First-principles data

Compound & Case & Method & Remark & Vibrational frequency in the harmonic approximation [cm⁻¹] & Harmonic frequency with H replaced by D [cm⁻¹] \\
\hline
hydroxylated α-cristobalite SiO$_{2}$(101) (single silanols, 4.9 OH/nm²) & band of the antisymmetric Mo-Cl stretch of Cl bonded to Mo (one mode per cell) at the reacting site before the step O-MoCl4* + SiH4 → O-MoHCl3* + SiH3Cl (earlier: MoCl5 binds at O-H and loses Cl as HCl), in-plane cell area of 1.6 nm² & r2SCAN+rVV10 & such values missed their lab check in r2SCAN+rVV10 & 433 & 434 \\